Formula & System & Theory & Distance from the F atom to its nearest neighbour, Al (charge -1) [Å] & Displacement of the F atom from the lattice site (charge -1) [Å] \\
\hline
alpha-alumina & F-for-O substitution & r²SCAN & 1.75 & 1.18 \\